compound  case  method  remark  Φ_(surface+adsorbate) [eV]
clean Ru(0001)  reacted SiMe2Cl2 (split into C2H6ClSi (on Ru) and Cl (on Ru)), at a coverage of 0.99/nm²  r2SCAN on r2SCAN+rVV10 geometries  other products may be lower  4.43